## Ti3In (Pm-3m)
r2SCAN meta-GGA results
energy of formation: -0.19 eV/atom

## hexagonal PbI2(0001) on top of orthorhombic Sb2S3(100)
r2SCAN+rVV10 results
work of separation: 0.179 J/m²
shortest distance across: 3.74 Å
interface dipole: -0.0716 eV

## WS2/MoxW1−xSe2 (x = 0.75) van der Waals heterostructure
HSE06 with r2SCAN's spin-orbit shift results
theoretical lower sheet's gap: 1.78 eV
theoretical upper sheet's gap: 2.04 eV

## Hf6IrSb2(11-20) slab (P-62m)
r2SCAN meta-GGA results
surface energy: 1.70 J/m2